zincblende Al₀.₆₇Sc₀.₃₃N with 2.08% Y cation substitution, stress-free, Al₃₁Sc₁₆YN₄₈ SQS supercell, one configuration
functional: DFT (PBEsol)
remark: not checked against measurements
unit-cell edge length a: 4.550 Å

hexagonal La₂O₃, (v_O + N_O) complex, lowest-energy configuration for each charge state
functional: HSE06 hybrid DFT
remark: the supercell may bias an open shell's anisotropy; not checked against measurements
lowest eigenvalue of the elastic dipole tensor in charge state 0 (positive for lattice expansion): 2.8 eV
middle principal value of the elastic dipole tensor P_ij at q = 0 (positive = expands the crystal): 7.9 eV
elastic dipole tensor, max. principal value (q = 0, > 0 for expansion): 8.1 eV